{"compound": "ScCdIn2", "space_group": "No. 123", "method": "the RPA on formation and cohesion (on r²SCAN's orbitals)", "RPA energy of formation ΔEf [eV per atom]": -0.34, "E_coh (RPA) [eV per atom]": 2.81}
{"compound": "LaCoGe2", "space_group": "No. 63", "method": "r²SCAN", "cell volume per atom [Å3/atom]": 19.4}
{"compound": "BaRh3Sn2", "space_group": "No. 191", "method": "r²SCAN", "net magnetic moment μ [Bohr magnetons per atom]": 0.00}
{"compound": "ZnO", "method": "r²SCAN+rVV10", "net magnetic moment μ [Bohr magnetons per atom]": 0.00, "experimental value": "ZnO (P63mc): saturation moment per atom = 0.0045 μB (298 K, defect-induced magnetism, 480 nm thick film, maximum versus thickness; bulk is diamagnetic, SQUID magnetometry)"}
{"compound": "RaHfO3", "space_group": "Pm-3m", "method": "r²SCAN", "D_calc [g/cm^3]": 10.01, "E_hull (compound itself excluded from the hull) [meV atom⁻¹]": -55, "cohesion energy [eV per atom]": 6.84}
{"compound": "RbAg2Br3", "space_group": "No. 63", "method": "HSE06", "calculated electronic band gap [eV]": 3.18}
{"compound": "Y2MnCrO6(001) slab", "space_group": "No. 14", "method": "r²SCAN", "γ_surf [J m-2]": 1.44}
{"compound": "Sr6Ni", "space_group": "Pnma", "method": "PBEsol", "D_calc [g/cm^3]": 3.08, "E_hull (compound itself excluded from the hull) [meV atom⁻¹]": 1, "electronic density of states at the Fermi level N(EF) [per eV per atom]": 0.71}
{"compound": "MnRhBi3", "space_group": "No. 65", "method": "r²SCAN", "cell volume per atom [Å3/atom]": 25.9}
{"compound": "In5SnSb3Te", "space_group": "No. 1", "method": "r²SCAN+rVV10", "cell volume per atom [Å3/atom]": 35.1}
{"compound": "NaCuS2", "space_group": "P21/c", "system": "(101) surface", "method": "r²SCAN+rVV10", "γ_surf [J m-2]": 0.52}
{"compound": "CsAg2Cl3", "space_group": "No. 71", "method": "r²SCAN+rVV10", "K0 [GPa]": 31}
{"compound": "LiBeAsO4", "space_group": "No. 146", "method": "diffusion Monte Carlo on cohesion (with LDA's fixed nodes)", "E_coh (DMC) [eV per atom]": 4.93}
{"compound": "CaAuSb", "space_group": "P63mc", "method": "r²SCAN", "calculated electronic band gap [eV]": 0.00}
{"compound": "Y3GaTe2", "space_group": "C2/m", "method": "HSE06", "calculated electronic band gap [eV]": 0.00}
{"compound": "barite-type CsClO4", "method": "r²SCAN", "shear modulus G [GPa]": 5, "E [GPa]": 14}